compound	case	functional	remark	electronic adsorption energy ΔE_ads, exothermic negative [eV]
SiH4 adsorption on GaN(10-10) bearing Ga–NH2 and N–H terminations, one per top atom	intact molecule, surface coverage 1.01 nm^-2	ωB97M-V//r2SCAN+rVV10	not checked against measurements	-0.31
CoCp2 adsorbed on a free sheet of graphene	coverage 0.77 per nm², intact	RPBE-D3//r2SCAN+rVV10	not checked against measurements	-0.63